Relaxed structures from a DFT study of Ge on Os's site at the I2 stacking fault on (0001) in Os (P63/mmc)

They can include metastable forms and reference structures, such as a clean host or a free molecule. Learned potentials proposed many of the starting structures, and made any amorphous part.

A guest at one site (GeOs143), relaxed in r2SCAN:
144
Lattice="8.2144 -4.7426 0 0 9.4852 0 -1.3691 -0.7904 25.9871" pbc="T T T"
Os 6.846 -3.953 2.113
Os 2.737 -1.581 2.11
Os 5.477 -1.582 2.116
Os 1.368 0.79 2.126
Os 4.106 0.791 2.112
Os 6.844 0.79 2.117
Os -0.001 3.161 2.11
Os 2.738 3.161 2.112
Os 5.474 3.161 2.114
Os 1.368 5.534 2.116
Os 4.106 5.532 2.117
Os 0 7.905 2.113
Os 4.107 -2.371 4.275
Os 6.845 -2.371 4.284
Os 0 0 4.272
Os 2.739 0 4.273
Os 5.476 0 4.274
Os 1.369 2.372 4.273
Os 4.107 2.371 4.285
Os 6.844 2.371 4.274
Os 0 4.743 4.275
Os 2.738 4.743 4.274
Os 5.475 4.742 4.274
Os 1.369 7.113 4.284
Os 6.848 -3.953 6.437
Os 2.74 -1.578 6.436
Os 5.482 -1.584 6.45
Os 1.369 0.791 6.446
Os 4.107 0.789 6.438
Os 6.847 0.791 6.438
Os 0.003 3.162 6.436
Os 2.737 3.162 6.438
Os 5.473 3.16 6.448
Os 1.37 5.539 6.45
Os 4.108 5.534 6.438
Os 0.001 7.907 6.437
Os 4.11 -2.371 8.575
Os 6.86 -2.378 8.594
Os 0.004 0.002 8.573
Os 2.738 0.002 8.573
Os 5.479 0.001 8.574
Os 1.371 2.371 8.573
Os 4.096 2.365 8.592
Os 6.846 2.372 8.574
Os 0.002 4.744 8.575
Os 2.74 4.745 8.574
Os 5.478 4.743 8.574
Os 1.37 7.13 8.594
Os 5.471 -1.581 10.741
Os 6.84 0.787 10.735
Os 5.476 3.162 10.741
Os 1.366 5.529 10.741
Os 4.102 5.53 10.735
Os 6.77 -3.971 10.756
Os 2.786 -1.635 10.755
Ge 1.368 0.79 10.808
Os 4.176 0.772 10.757
Os -0.022 3.23 10.755
Os 2.756 3.23 10.757
Os -0.054 7.848 10.756
Os 5.508 -3.146 13.003
Os 1.371 -0.836 13.026
Os 4.094 -0.781 12.986
Os 6.849 -0.817 13.001
Os -0.039 1.605 13.026
Os 2.782 1.606 13.025
Os 5.452 1.594 13.002
Os 1.37 3.936 12.986
Os 4.106 3.925 13.002
Os 6.863 3.962 12.988
Os 0.029 6.343 13.003
Os 2.717 6.34 13.001
Os 4.106 -2.373 15.165
Os 6.846 -2.372 15.154
Os 0 0 15.163
Os 2.735 0 15.162
Os 5.476 -0.001 15.166
Os 1.368 2.369 15.162
Os 4.105 2.37 15.156
Os 6.843 2.369 15.165
Os -0.002 4.743 15.165
Os 2.737 4.743 15.166
Os 5.473 4.742 15.165
Os 1.368 7.114 15.154
Os 5.475 -3.162 17.303
Os 1.368 -0.79 17.308
Os 4.106 -0.79 17.297
Os 6.844 -0.79 17.303
Os 0 1.58 17.308
Os 2.736 1.58 17.309
Os 5.476 1.58 17.303
Os 1.368 3.951 17.297
Os 4.107 3.952 17.303
Os 6.847 3.953 17.296
Os -0.001 6.323 17.303
Os 2.738 6.322 17.303
Os 4.108 -2.371 19.473
Os 6.845 -2.371 19.467
Os -0.001 -0.001 19.474
Os 2.739 0 19.471
Os 5.476 0 19.474
Os 1.37 2.372 19.471
Os 4.108 2.372 19.467
Os 6.846 2.372 19.472
Os 0.001 4.744 19.473
Os 2.738 4.743 19.474
Os 5.477 4.742 19.472
Os 1.369 7.114 19.467
Os 5.477 -3.162 21.633
Os 1.37 -0.79 21.632
Os 4.108 -0.79 21.627
Os 6.846 -0.79 21.631
Os 0.001 1.581 21.632
Os 2.738 1.581 21.634
Os 5.477 1.581 21.63
Os 1.37 3.953 21.627
Os 4.107 3.953 21.63
Os 6.846 3.953 21.628
Os 0 6.324 21.633
Os 2.739 6.324 21.631
Os 4.107 -2.371 23.788
Os 6.845 -2.371 23.783
Os -0.001 0 23.791
Os 2.739 0 23.786
Os 5.475 0 23.789
Os 1.369 2.372 23.786
Os 4.107 2.371 23.784
Os 6.845 2.371 23.786
Os 0 4.743 23.788
Os 2.737 4.742 23.789
Os 5.476 4.742 23.786
Os 1.369 7.113 23.783
Os 5.476 -3.163 25.948
Os 1.369 -0.791 25.943
Os 4.107 -0.79 25.946
Os 6.845 -0.791 25.948
Os 0 1.581 25.943
Os 2.737 1.58 25.949
Os 5.476 1.581 25.947
Os 1.369 3.952 25.946
Os 4.107 3.952 25.947
Os 6.846 3.953 25.941
Os -0.001 6.324 25.948
Os 2.738 6.323 25.948

A guest at one site (GeOs143), relaxed in r2SCAN:
144
Lattice="8.2144 -4.7426 0 0 9.4852 0 -1.3691 -0.7904 25.9871" pbc="T T T"
Os 6.844 -3.952 2.114
Os 2.736 -1.58 2.123
Os 5.476 -1.581 2.112
Os 1.37 0.791 2.113
Os 4.107 0.791 2.111
Os 6.845 0.791 2.11
Os 0 3.159 2.123
Os 2.738 3.161 2.111
Os 5.478 3.163 2.125
Os 1.368 5.533 2.112
Os 4.107 5.533 2.11
Os -0.001 7.903 2.114
Os 4.105 -2.37 4.278
Os 6.844 -2.367 4.266
Os -0.001 0 4.29
Os 2.742 -0.001 4.267
Os 5.476 0 4.271
Os 1.371 2.375 4.267
Os 4.108 2.372 4.277
Os 6.843 2.367 4.268
Os 0 4.74 4.278
Os 2.738 4.742 4.271
Os 5.471 4.742 4.268
Os 1.372 7.111 4.266
Os 6.845 -3.953 6.409
Os 2.732 -1.577 6.441
Os 5.476 -1.579 6.438
Os 1.371 0.791 6.409
Os 4.109 0.79 6.438
Os 6.844 0.789 6.438
Os 0 3.155 6.441
Os 2.739 3.164 6.438
Os 5.484 3.166 6.442
Os 1.371 5.531 6.438
Os 4.105 5.533 6.438
Os 0 7.904 6.409
Os 4.108 -2.37 8.579
Os 6.851 -2.35 8.585
Ge 0 0 8.639
Os 2.755 -0.014 8.586
Os 5.478 0.001 8.584
Os 1.365 2.393 8.586
Os 4.108 2.372 8.578
Os 6.827 2.366 8.586
Os 0.001 4.743 8.579
Os 2.739 4.743 8.584
Os 5.462 4.729 8.586
Os 1.39 7.108 8.585
Os 2.721 -1.58 10.74
Os 5.47 -1.6 10.745
Os 4.092 0.805 10.746
Os 6.861 0.792 10.746
Os -0.007 3.146 10.74
Os 2.743 3.141 10.746
Os 5.48 3.164 10.741
Os 1.349 5.537 10.745
Os 4.117 5.545 10.746
Os 6.79 -3.922 10.806
Os 1.421 0.82 10.806
Os -0.002 7.841 10.806
Os 5.482 -3.168 12.974
Os 1.355 -0.777 12.996
Os 4.129 -0.783 13.011
Os 6.837 -0.773 13.01
Os 0.004 1.562 12.996
Os 2.725 1.573 12.972
Os 5.478 1.565 13.01
Os 1.386 3.967 13.011
Os 4.094 3.961 13.01
Os 6.865 3.963 13.001
Os -0.002 6.332 12.974
Os 2.749 6.308 13.01
Os 4.102 -2.369 15.167
Os 6.841 -2.372 15.167
Os -0.001 -0.001 15.169
Os 2.738 0 15.165
Os 5.475 -0.001 15.16
Os 1.369 2.371 15.165
Os 4.11 2.373 15.169
Os 6.846 2.369 15.165
Os -0.001 4.737 15.167
Os 2.737 4.742 15.16
Os 5.475 4.744 15.165
Os 1.366 7.11 15.167
Os 5.476 -3.161 17.3
Os 1.37 -0.793 17.303
Os 4.106 -0.79 17.311
Os 6.845 -0.792 17.308
Os -0.002 1.583 17.303
Os 2.738 1.581 17.298
Os 5.476 1.581 17.306
Os 1.369 3.951 17.311
Os 4.107 3.952 17.306
Os 6.843 3.951 17.306
Os 0 6.323 17.3
Os 2.737 6.323 17.308
Os 4.108 -2.371 19.472
Os 6.846 -2.372 19.475
Os 0 0 19.468
Os 2.738 0.002 19.471
Os 5.477 0 19.463
Os 1.37 2.37 19.471
Os 4.109 2.372 19.474
Os 6.846 2.373 19.472
Os 0 4.743 19.472
Os 2.739 4.743 19.463
Os 5.478 4.743 19.472
Os 1.369 7.115 19.475
Os 5.477 -3.161 21.628
Os 1.37 -0.79 21.631
Os 4.108 -0.79 21.633
Os 6.846 -0.79 21.631
Os 0.001 1.581 21.631
Os 2.739 1.582 21.628
Os 5.477 1.581 21.631
Os 1.37 3.953 21.633
Os 4.107 3.953 21.631
Os 6.846 3.953 21.641
Os 0.001 6.323 21.628
Os 2.738 6.324 21.631
Os 4.107 -2.371 23.787
Os 6.845 -2.371 23.789
Os 0.001 0 23.781
Os 2.738 0.001 23.786
Os 5.477 0 23.783
Os 1.37 2.371 23.786
Os 4.108 2.372 23.79
Os 6.846 2.371 23.783
Os 0 4.743 23.787
Os 2.738 4.743 23.783
Os 5.476 4.743 23.783
Os 1.369 7.114 23.789
Os 5.477 -3.161 25.94
Os 1.368 -0.791 25.941
Os 4.107 -0.79 25.947
Os 6.845 -0.791 25.946
Os -0.001 1.58 25.941
Os 2.739 1.582 25.943
Os 5.476 1.582 25.941
Os 1.369 3.952 25.947
Os 4.108 3.951 25.941
Os 0.001 6.324 25.94
Os 2.737 6.324 25.946
Os 6.846 3.952 25.955

A guest at one site (GeOs143), relaxed in r2SCAN:
144
Lattice="8.2144 -4.7426 0 0 9.4852 0 -1.3691 -0.7904 25.9871" pbc="T T T"
Os 6.841 -3.951 2.11
Os 2.737 -1.585 2.109
Os 5.477 -1.582 2.115
Os 1.368 0.79 2.129
Os 4.111 0.791 2.109
Os 6.844 0.79 2.11
Os -0.004 3.163 2.109
Os 2.741 3.164 2.109
Os 5.475 3.161 2.114
Os 1.369 5.535 2.115
Os 4.107 5.532 2.11
Os -0.001 7.9 2.11
Os -0.007 -0.004 4.247
Os 2.745 -0.004 4.246
Os 1.369 2.379 4.246
Os 4.109 -2.37 4.27
Os 6.848 -2.373 4.276
Os 5.475 -0.003 4.271
Os 4.105 2.37 4.275
Os 6.842 2.373 4.27
Os 0.002 4.743 4.27
Os 2.735 4.743 4.271
Os 5.476 4.739 4.27
Os 1.369 7.116 4.276
Os 6.823 -3.94 6.443
Os 2.741 -1.608 6.445
Os 5.475 -1.58 6.445
Ge 1.371 0.792 6.425
Os 4.13 0.803 6.443
Os 6.846 0.791 6.445
Os -0.023 3.178 6.445
Os 2.761 3.176 6.443
Os 5.479 3.163 6.446
Os 1.369 5.531 6.445
Os 4.108 5.533 6.445
Os 0 7.879 6.443
Os 4.112 -2.372 8.589
Os 6.851 -2.372 8.585
Os 0 0 8.611
Os 2.739 0.002 8.611
Os 5.479 -0.002 8.59
Os 1.371 2.371 8.611
Os 4.105 2.37 8.585
Os 6.844 2.371 8.59
Os 0.002 4.747 8.589
Os 2.738 4.746 8.59
Os 5.476 4.741 8.59
Os 1.371 7.119 8.585
Os 5.465 -1.577 10.742
Os 1.363 0.787 10.719
Os 5.482 3.165 10.746
Os 1.366 5.521 10.742
Os 6.837 -3.972 10.757
Os 2.753 -1.577 10.758
Os 4.112 0.768 10.756
Os 6.839 0.787 10.753
Os 0.011 3.173 10.758
Os 2.721 3.177 10.756
Os 4.101 5.53 10.753
Os -0.021 7.907 10.757
Os 5.49 -3.158 13.002
Os 1.373 -0.805 13.009
Os 4.106 -0.787 12.999
Os 6.853 -0.797 13.001
Os -0.011 1.592 13.009
Os 2.757 1.592 13.011
Os 5.469 1.584 12.999
Os 1.371 3.949 12.999
Os 4.107 3.944 12.999
Os 6.852 3.956 13
Os 0.01 6.333 13.002
Os 2.737 6.333 13.001
Os 4.106 -2.373 15.166
Os 6.844 -2.372 15.164
Os 0.001 0 15.164
Os 2.736 0 15.161
Os 5.477 -0.001 15.167
Os 1.368 2.369 15.161
Os 4.107 2.371 15.165
Os 6.844 2.369 15.165
Os -0.002 4.743 15.166
Os 2.738 4.743 15.167
Os 5.473 4.742 15.165
Os 1.368 7.113 15.164
Os 5.476 -3.163 17.304
Os 1.368 -0.79 17.304
Os 4.106 -0.79 17.301
Os 6.844 -0.79 17.304
Os 0 1.58 17.304
Os 2.736 1.58 17.304
Os 5.476 1.58 17.303
Os 1.369 3.951 17.301
Os 4.106 3.953 17.303
Os 6.846 3.953 17.301
Os -0.001 6.324 17.304
Os 2.738 6.322 17.304
Os 4.108 -2.37 19.472
Os 6.846 -2.371 19.47
Os 0 0 19.478
Os 2.739 0 19.47
Os 5.476 0 19.472
Os 1.37 2.372 19.47
Os 4.108 2.372 19.469
Os 6.846 2.372 19.471
Os 0.001 4.743 19.472
Os 2.738 4.743 19.472
Os 5.477 4.742 19.471
Os 1.37 7.114 19.47
Os 5.476 -3.161 21.631
Os 1.37 -0.79 21.629
Os 4.108 -0.791 21.631
Os 6.846 -0.79 21.631
Os 0.001 1.581 21.629
Os 2.739 1.581 21.632
Os 5.477 1.582 21.63
Os 1.369 3.953 21.631
Os 4.108 3.952 21.63
Os 6.846 3.953 21.629
Os 0 6.323 21.631
Os 2.739 6.324 21.631
Os 4.108 -2.372 23.785
Os 6.845 -2.372 23.781
Os 0 0 23.795
Os 2.737 0.001 23.781
Os 5.476 0 23.786
Os 1.37 2.37 23.781
Os 4.107 2.371 23.784
Os 6.846 2.372 23.782
Os 0 4.743 23.785
Os 2.738 4.743 23.786
Os 5.477 4.743 23.782
Os 1.368 7.114 23.781
Os 1.37 -0.791 25.945
Os 4.107 -0.791 25.944
Os 6.845 -0.79 25.944
Os 0 1.582 25.945
Os 5.476 1.581 25.943
Os 1.369 3.952 25.944
Os 4.107 3.952 25.943
Os 6.845 3.952 25.944
Os 2.738 6.323 25.944
Os 5.477 -3.163 25.951
Os 2.737 1.58 25.952
Os 0 6.324 25.951

A guest at one site (GeOs143), relaxed in r2SCAN:
144
Lattice="8.2144 -4.7426 0 0 9.4852 0 -1.3691 -0.7904 25.9871" pbc="T T T"
Os 6.821 -3.94 2.116
Os 2.738 -1.608 2.116
Os 5.473 -1.579 2.115
Ge 1.369 0.79 2.121
Os 4.13 0.803 2.116
Os 6.845 0.79 2.116
Os -0.023 3.175 2.116
Os 2.76 3.175 2.116
Os 5.479 3.163 2.115
Os 1.369 5.529 2.115
Os 4.107 5.533 2.116
Os -0.001 7.877 2.116
Os 4.108 -2.371 4.281
Os 6.849 -2.373 4.274
Os -0.007 -0.004 4.308
Os 2.744 -0.003 4.308
Os 5.476 -0.002 4.282
Os 1.369 2.378 4.308
Os 4.103 2.369 4.274
Os 6.843 2.372 4.282
Os 0.001 4.743 4.281
Os 2.736 4.743 4.282
Os 5.476 4.74 4.282
Os 1.369 7.118 4.274
Os 5.479 -1.582 6.443
Os 1.369 0.791 6.43
Os 6.846 0.791 6.45
Os 5.474 3.161 6.445
Os 1.369 5.536 6.443
Os 4.108 5.534 6.45
Os 6.843 -3.95 6.452
Os 2.738 -1.585 6.453
Os 4.111 0.793 6.452
Os -0.003 3.164 6.453
Os 2.742 3.164 6.452
Os 0.001 7.901 6.452
Os 4.109 -2.371 8.587
Os 6.847 -2.371 8.581
Os 0 0 8.587
Os 2.739 0.001 8.588
Os 5.477 0.001 8.588
Os 1.37 2.372 8.588
Os 4.108 2.371 8.581
Os 6.847 2.372 8.588
Os 0.001 4.744 8.587
Os 2.739 4.743 8.588
Os 5.477 4.744 8.588
Os 1.37 7.115 8.581
Os 5.469 -1.578 10.747
Os 1.363 0.787 10.732
Os 6.839 0.787 10.745
Os 5.477 3.162 10.75
Os 1.368 5.525 10.747
Os 4.101 5.53 10.745
Os 6.845 -3.961 10.754
Os 2.74 -1.58 10.755
Os 4.106 0.782 10.753
Os 0.001 3.163 10.755
Os 2.73 3.165 10.753
Os -0.008 7.908 10.754
Os 5.485 -3.159 13.004
Os 1.377 -0.798 13.002
Os 4.108 -0.79 12.996
Os 6.852 -0.796 13.001
Os -0.002 1.592 13.002
Os 2.745 1.585 13.005
Os 5.474 1.588 12.999
Os 4.112 3.947 12.999
Os 1.37 3.952 12.996
Os 6.845 3.952 12.996
Os 0.007 6.33 13.004
Os 2.737 6.332 13.001
Os 4.107 -2.373 15.161
Os 6.844 -2.372 15.161
Os -0.001 -0.001 15.167
Os 2.737 0 15.162
Os 5.475 -0.001 15.163
Os 1.369 2.37 15.162
Os 4.106 2.37 15.162
Os 6.845 2.37 15.161
Os -0.001 4.743 15.161
Os 2.736 4.742 15.163
Os 5.475 4.743 15.161
Os 1.368 7.114 15.161
Os 5.475 -3.163 17.304
Os 1.368 -0.79 17.299
Os 4.107 -0.791 17.3
Os 6.844 -0.79 17.302
Os 0 1.58 17.299
Os 2.737 1.58 17.304
Os 5.476 1.58 17.301
Os 1.368 3.952 17.3
Os 4.106 3.953 17.301
Os 6.845 3.952 17.298
Os -0.001 6.323 17.304
Os 2.738 6.322 17.302
Os 4.109 -2.372 19.469
Os 6.845 -2.372 19.464
Os 0 0 19.483
Os 2.738 0.001 19.465
Os 5.477 0 19.472
Os 1.37 2.37 19.465
Os 4.107 2.371 19.467
Os 6.847 2.372 19.465
Os 0 4.744 19.469
Os 2.739 4.743 19.472
Os 5.478 4.743 19.465
Os 1.368 7.114 19.464
Os 5.477 -3.162 21.637
Os 1.371 -0.791 21.628
Os 4.108 -0.79 21.627
Os 6.846 -0.79 21.628
Os 0.001 1.582 21.628
Os 2.738 1.581 21.638
Os 5.477 1.581 21.627
Os 1.37 3.952 21.627
Os 4.108 3.953 21.627
Os 6.846 3.952 21.629
Os 0.001 6.324 21.637
Os 2.739 6.324 21.628
Os 4.109 -2.372 23.787
Os 6.842 -2.369 23.778
Os 0 0 23.799
Os 2.742 0.001 23.778
Os 5.476 0 23.783
Os 1.372 2.374 23.778
Os 4.106 2.371 23.786
Os 6.845 2.368 23.779
Os 0 4.745 23.787
Os 2.738 4.743 23.783
Os 5.473 4.744 23.779
Os 1.369 7.11 23.778
Os 2.74 -3.161 25.942
Os 5.48 -3.164 25.948
Os 1.374 -0.793 25.916
Os 4.107 -0.792 25.942
Os 0.001 1.587 25.916
Os 2.734 1.579 25.948
Os 5.475 1.582 25.941
Os 6.84 3.949 25.916
Os -1.367 3.953 25.942
Os 1.368 3.953 25.942
Os 4.107 3.95 25.941
Os 0 6.328 25.948

A guest at one site (GeOs143), relaxed in r2SCAN:
144
Lattice="8.2144 -4.7426 0 0 9.4852 0 -1.3691 -0.7904 25.9871" pbc="T T T"
Os 6.838 -3.95 2.146
Os 2.734 -1.58 2.114
Os 5.473 -1.583 2.121
Os 1.373 0.793 2.144
Os 4.106 0.793 2.121
Os 6.847 0.789 2.122
Os -0.001 3.157 2.114
Os 2.74 3.159 2.121
Os 5.478 3.163 2.114
Os 1.365 5.532 2.121
Os 4.106 5.535 2.122
Os -0.002 7.896 2.146
Os 4.104 -2.371 4.275
Os 6.844 -2.368 4.285
Os -0.001 -0.001 4.259
Os 2.741 -0.001 4.283
Os 5.475 0 4.279
Os 1.369 2.374 4.283
Os 4.108 2.372 4.277
Os 6.841 2.368 4.285
Os -0.001 4.74 4.275
Os 2.737 4.742 4.279
Os 5.471 4.741 4.285
Os 1.371 7.111 4.285
Os 6.845 -3.952 6.447
Os 2.738 -1.58 6.439
Os 5.477 -1.579 6.447
Os 1.369 0.791 6.448
Os 4.108 0.79 6.447
Os 6.845 0.791 6.448
Os 0 3.161 6.439
Os 2.738 3.163 6.447
Os 5.477 3.162 6.438
Os 1.371 5.533 6.447
Os 4.107 5.533 6.448
Os 0 7.904 6.447
Os 4.107 -2.37 8.587
Os 6.847 -2.371 8.59
Os 0.001 0 8.577
Os 2.739 0 8.589
Os 5.477 0 8.585
Os 1.369 2.372 8.589
Os 4.109 2.372 8.587
Os 6.845 2.373 8.589
Os 0.001 4.742 8.587
Os 2.739 4.743 8.585
Os 5.478 4.742 8.589
Os 1.37 7.115 8.59
Os 6.838 -3.949 10.749
Os 2.731 -1.583 10.743
Os 5.474 -1.585 10.745
Os 4.103 0.791 10.746
Os 6.844 0.79 10.747
Os -0.006 3.157 10.743
Os 2.736 3.158 10.746
Os 5.469 3.158 10.744
Os 1.365 5.533 10.745
Os 4.107 5.532 10.747
Os -0.001 7.897 10.749
Os 1.368 0.79 10.753
Os 5.477 -3.161 12.998
Os 1.371 -0.785 12.999
Os 4.113 -0.787 13.003
Os 6.847 -0.784 13.002
Os 0.005 1.58 12.999
Os 2.738 1.581 12.997
Os 5.481 1.58 13
Os 1.375 3.955 13.003
Os 4.109 3.957 13
Os 6.851 3.956 13.012
Os 0.002 6.324 12.998
Os 2.745 6.322 13.002
Os 4.106 -2.372 15.162
Os 6.844 -2.371 15.162
Os -0.001 -0.001 15.159
Os 2.737 0 15.162
Os 5.475 -0.001 15.161
Os 1.369 2.371 15.162
Os 4.107 2.371 15.163
Os 6.845 2.371 15.158
Os -0.001 4.741 15.162
Os 2.737 4.742 15.161
Os 5.476 4.742 15.158
Os 1.368 7.113 15.162
Os 5.477 -3.161 17.296
Os 1.368 -0.791 17.296
Os 4.107 -0.791 17.301
Os 6.845 -0.792 17.301
Os -0.001 1.58 17.296
Os 2.739 1.582 17.299
Os 5.476 1.582 17.297
Os 1.369 3.952 17.301
Os 4.108 3.951 17.297
Os 6.846 3.952 17.312
Os 0.001 6.324 17.296
Os 2.737 6.324 17.301
Os 4.108 -2.371 19.469
Os 6.846 -2.373 19.477
Os 0.002 0.001 19.468
Os 2.739 0.001 19.468
Os 5.477 0.001 19.468
Os 1.37 2.371 19.468
Os 4.11 2.373 19.478
Os 6.846 2.37 19.468
Os 0.001 4.743 19.469
Os 2.74 4.743 19.468
Os 5.476 4.744 19.468
Os 1.368 7.115 19.477
Os 5.477 -3.158 21.624
Os 1.373 -0.791 21.624
Os 4.108 -0.79 21.625
Os 6.846 -0.792 21.632
Os 0.002 1.585 21.624
Os 2.74 1.582 21.632
Os 5.475 1.579 21.624
Os 1.37 3.953 21.625
Os 4.104 3.952 21.624
Os 6.847 3.953 21.643
Os 0.004 6.322 21.624
Os 2.737 6.325 21.632
Os 4.105 -2.371 23.78
Os 6.845 -2.376 23.787
Os 0.004 0.003 23.758
Os 2.739 0.002 23.78
Os 5.477 -0.002 23.78
Os 1.371 2.372 23.78
Os 4.111 2.374 23.787
Os 6.845 2.368 23.757
Os -0.001 4.741 23.78
Os 2.737 4.744 23.78
Os 5.473 4.744 23.757
Os 1.365 7.116 23.787
Os 5.475 -3.134 25.946
Os 1.394 -0.803 25.946
Os 4.107 -0.79 25.948
Os 6.845 -0.787 25.947
Os 0.001 1.609 25.946
Os 2.735 1.579 25.946
Os 5.453 1.566 25.947
Os 4.083 3.939 25.947
Os 1.369 3.952 25.948
Os 0.024 6.308 25.946
Os 2.741 6.322 25.947
Ge 6.844 3.952 25.954
